Calculated properties

Within r2SCAN, a Ga atom (bonded to 4 O; 2.60 Å from the defect) at interstitial H (charge +1; as a hydroxyl; nearest metals Ga at 2.4 Å, Ga at 2.6 Å, In at 2.7 Å, In at 2.8 Å and In at 2.8 Å) in non-crystalline InGaZnO4 (remark: such values missed their lab check; a learned potential made the glass) is found to have a ⁷¹Ga C_Q of -8.7 MHz and an asymmetry parameter η of the electric field gradient tensor of 0.56.